## CsOsF8 (P4/nmm)
r²SCAN results
phonon cut-off frequency ν_max: 660 cm^-1
mean vibrational frequency: 310 cm^-1
equivalent Debye temperature for the first phonon frequency moment: 594 K
largest phonon DOS gap: 116 cm^-1
ZPE: 57.6 meV/atom
heat capacity per unit mass at constant volume and 298 K: 0.416 J g⁻¹ K⁻¹